Calculated properties

1. the gas-phase dissociative ionization e⁻ + PbCl2 → PbCl⁺ + Cl + 2 e⁻: ωB97M-V//ωB97X-D3(BJ) (remark: not checked against measurements) 0 K thermochemical threshold energy 10.80 eV
2. amorphous In-Ga-Zn oxide (In:Ga:Zn = 2:1:2), In atom (bonded to 5 O; to 6 O without the defect; 2.56 Å from the defect) at an O vacancy (charge 0; the missing O was bonded to 2 In, 1 Ga and 1 Zn; nearest metals Zn at 1.5 Å, In at 1.9 Å, Ga at 2.5 Å, In at 2.6 Å and Zn at 3.1 Å): r²SCAN (remark: such values missed their lab check, which had only other elements; a learned potential made the glass) ¹¹⁵In quadrupolar coupling constant C_Q 165 MHz, EFG asymmetry parameter η 0.53
3. Ir (No. 225), freestanding 1.78 nm thick membrane with (111) surface orientation, made, 8 atomic layers, 300 K, current along [1-21]: RPBE on rescaled r2SCAN geometries (remark: not checked against measurements) conductance per unit width in the ballistic limit 38.0 G₀/nm, area-specific ballistic conductance G_bal/A 1.64 ×10¹⁵ S/m², ballistic conductance per unit area normalised by its bulk value 0.830, relative conductivity σ/σ_bulk (constant-τ approximation, same τ for both) 0.711
4. wurtzite AlN co-doped with Zn (8.33% of cation sites) and Si (8.33% of cation sites), (0001) film at +3% biaxial strain, one quasi-random Al40Zn4Si4N48 cell, uniform polarization reversal through the layered hexagonal structure: DFT-LDA (remark: the same calculation in r2SCAN+rVV10 missed its lab check; real films switch at far lower fields) homogeneous-switching coercive field from the path's steepest slope, forward 23.4 MV/cm, intrinsic coercive field for backward switching, from the steepest slope of the energy path 23.9 MV/cm
5. bare Ru(0001), ordered monolayer of the thiol C10H5F17S (R-SH → RS* + ½ H2, R = 1H,1H,2H,2H-perfluorodecyl), 2.27 molecules per nm², 1 per cell: optB88-vdW on rev-vdW-DF2 geometries (remark: not checked against measurements) average reaction energy per adsorbate (uncoated surface and gas as reference, negative = favourable) -3.10 eV
6. amorphous phase of In-Ga-Zn-O with 1:1:4 cation stoichiometry, nearest metal to an H on metal at an O vacancy holding one H (charge -1; with two electrons trapped on metals): HSE06 on r2SCAN geometries (remark: such values missed their lab check; a learned potential made the glass; most sites may ionize in a larger cell; some sites include a lasting rearrangement of the glass; most sites are probably less stable than at charge +1) largest magnitude of the ⁷¹Ga quadrupole coupling constant C_Q over 4 sites where the metal is Ga 24.7 MHz, 1σ spread in the absolute ⁷¹Ga quadrupole coupling constant C_Q across 4 sites where the atom is Ga 5.6 MHz
7. shorted MIM capacitor with a wurtzite Al0.67Sc0.33N(0001) dielectric and Al(111) electrodes, 6 cation planes thick, ordered alloy with zigzag chains of the rarer cation, fcc Al strained to fit the film, abrupt single-domain model: TASK on r2SCAN+rVV10 geometries (remark: the same calculation in r2SCAN+rVV10 missed its lab check; the film is so thin that its interfaces distort its middle; an electrode reconstructed; includes any change in the interface's bonding) Φ_n(P away from electrode) − Φ_n(P toward electrode) -0.24 eV
8. atomic O adsorbed on α-cristobalite SiO2(101) with 4.9 Si-CH3 per nm², coverage 0.61 per nm², reacted: CH3O (with CH3 from the surface, on Si): rev-vdW-DF2//r2SCAN+rVV10 (remark: not checked against measurements; other products may be lower) energy change on reactive adsorption of the gas-phase molecule (negative if exothermic) -5.58 eV
9. neutral He atom interacting with a neutral Li atom in vacuum, lowest electronic state found, the interaction energy over the bare nuclei's repulsion: scalar-relativistic r2SCAN (remark: not checked against measurements) V(r)/[Z₁Z₂e²/(4πε₀r)] at a separation of 0.25 Å 0.398, V(r)/[Z₁Z₂e²/(4πε₀r)] at a separation of 0.3 Å 0.352, V(r)/[Z₁Z₂e²/(4πε₀r)] at a separation of 0.35 Å 0.313, V(r)/[Z₁Z₂e²/(4πε₀r)] at a separation of 0.4 Å 0.277, V(r)/[Z₁Z₂e²/(4πε₀r)] at a separation of 0.45 Å 0.243, V(r)/[Z₁Z₂e²/(4πε₀r)] at a separation of 0.5 Å 0.212
10. D022 Al3Ti (I4/mmm), (100) top surface, current in that plane and perpendicular to [010], single crystal with fully diffuse surfaces, D022 structure: r2SCAN + a Boltzmann size-effect model (remark: not checked against measurements; its bulk resistivity comes from a calculation that missed its lab check) thin-film resistivity at 295 K and 5 nm thickness 23.6 μΩ-cm, thin-film resistivity at 295 K and 10 nm thickness 17.3 μΩ-cm, thin-film resistivity at 295 K and 20 nm thickness 13.7 μΩ-cm
11. Si (001) (2×1 phase, H-capped elsewhere), band of the wag of SiH2 bonded to two Si (mixed with the twist of SiH2 bonded to two Si; one mode per cell) at the reacting site after the step Si2H6(g) → Si2H5* + H* (at the two atoms of one dimer (bare Si and bare Si)), 2.4 nm² cell: r2SCAN+rVV10 (remark: the product may have lower forms) proportion of the band due to the named motion 63 %
12. gaseous FeO(OH)⁺, quintet, cation of: hydroxooxoiron: r2SCAN-D4//ωB97X-D3(BJ) (remark: the triplet is spin-contaminated, so the true gap may differ much) spin-state splitting E_triplet − E_quintet (no ZPE) 0.56 eV
13. amorphous In-Ga-Zn oxide (In:Ga:Zn = 1:3:6), O atom (bonded to 4 Zn; 2.88 Å from the defect) at an O vacancy holding two H (charge 0; as two H on metals; the missing O was bonded to 1 In, 1 Ga and 2 Zn; nearest metals Ga at 1.8 Å, Zn at 1.8 Å, Zn at 2.5 Å, In at 2.9 Å and Zn at 3.5 Å): r²SCAN (remark: not checked against measurements; a learned potential made the glass; includes a lasting rearrangement of the glass; with the core hole its sign may differ) ΔE_B(O 1s, initial state) with respect to the pristine-film O average 0.48 eV, change in the atom's initial-state O 1s binding energy on introducing the defect 0.31 eV
14. Ta(NH3)Br4* on the N-terminated ε-TaN(10-11) surface: r2SCAN+rVV10//rev-vdW-DF2 (remark: the same calculation in rev-vdW-DF2 missed its lab check; some starts fell apart, so it may be short-lived) energy of formation from Ta(s), HBr(g), NH3(g) and H2(g) -9.21 eV
15. a-InGaZnO4 (cooling rate 270 K/ps), O atom (bonded to 1 Ga and 3 Zn at 1.97 to 2.03 Å), defect-free, quenched sample 3: r2SCAN with semicore states (remark: such values missed their lab check; a learned potential made the glass) ¹⁷O C_Q -3.00 MHz
16. organosilica glass (SiCOH) with Si:CH3 = 3:1 (model composition Si30C10O55H30), reaction Si-CH3 + HF → Si-F + CH4 of one molecule with one Si-CH3 bond, at one 1.83 Å bond picked for a low product, with the attacked Si bonded to 3 O and 1 C, and the leaving C to 3 H and 1 Si at angles of 110°, 111° and 112° to the bond, in the product: r2SCAN+rVV10 (remark: the glass is a bond-switching model) Bader effective charge of the Si being attacked 3.28 e, Bader charge on the F atom of the molecule -0.85 e